Crystal & Symmetry & Functional & Mean atomic volume [Å³/atom] \\
\hline
orthorhombic NaRb$_2$CsF$_4$ & Imm2 & PBEsol & 21.4 \\